## alpha-Ta2C (P-3m1), In substituting for Ta, 1 in 18
DFT (r2SCAN) results
density of states within about 0.4 eV of the Fermi level: 0.266 states/eV per atom

## CuPb2 (Fm-3m)
HISS results
remark: doubtful
density of states within about 0.4 eV of the Fermi level: 0.524 states/eV per atom

## GeSi11C2 (Cm), B substituting for C (site 1 of 2), 1 in 6
mBEEF results
density of states within about 0.4 eV of the Fermi level: 0.093 states/eV per atom

## Cu2 O1 Ti3 (No. 213)
vdW-DF3-opt1 results
density of states within about 0.4 eV of the Fermi level: 0.954 states/eV per atom

## TaPt (Pmma)
MS0 results
density of states within about 0.4 eV of the Fermi level: 0.715 states/eV per atom

## As2 Ba1 La1 Pd2 (No. 164), neutral Ba vacancy (VBa), supercell of 24 atoms
DFT (r2SCAN) results
density of states within about 0.4 eV of the Fermi level: 0.579 states/eV per atom

## Zr3RuAl3Ge2 (P31m), In substituting for Ge, 1 in 6
optB88-vdW results
density of states within about 0.4 eV of the Fermi level: 0.543 states/eV per atom

## Ba1 Ge2 Rh3 (No. 191)
DFT (r2SCAN) results
remark: doubtful
density of states within about 0.4 eV of the Fermi level: 0.366 states/eV per atom

## SrCa2Ga2 (I4/mmm), Ta substituting for Sr, 1 in 5
DFT (r2SCAN) results
density of states within about 0.4 eV of the Fermi level: 0.695 states/eV per atom

## NbRu2Al (Fm-3m), Bi substituting for Al, 1 in 8
HSEsol results
density of states within about 0.4 eV of the Fermi level: 0.436 states/eV per atom

## 1T-TiSe2 (No. 164), Hf-on-Ti substitution (HfTi), Hf doping level: 25%
HLE17 results
density of states within about 0.4 eV of the Fermi level: 0.302 states/eV per atom

## Al2 Cu1 Mo1 (No. 65), neutral Al-on-Mo antisite defect (AlMo), supercell of 32 atoms
DFT (PBEsol) results
density of states within about 0.4 eV of the Fermi level: 0.391 states/eV per atom

## Mo3 S1 Se7 Ta1 (No. 156), neutral Mo vacancy (VMo) (site 2 of 3), supercell of 36 atoms
optB88-vdW results
density of states within about 0.4 eV of the Fermi level: 0.444 states/eV per atom

## Ge5 Si2 Sn5 (No. 6), Sb-on-Ge substitution (SbGe) (next to 2 Ge and 2 Sn), 1 of 10 replaced
DFT (PBEsol) results
density of states within about 0.4 eV of the Fermi level: 0.184 states/eV per atom

## HfNbTi2O8 (Pmm2), N substituting for O (site 8 of 8), 1 in 16
DFT (PBEsol) results
density of states within about 0.4 eV of the Fermi level: 0.225 states/eV per atom

## Mg1 Ni3 (No. 12), In-on-Mg substitution (InMg) (20-fold site), 1 of 9 replaced
DFT (PBEsol) results
density of states within about 0.4 eV of the Fermi level: 1.137 states/eV per atom
spin polarisation near the Fermi level: -1.90 %
net spin moment of the cell: 0.634 μB
largest spin moment on one atom: 0.031 μB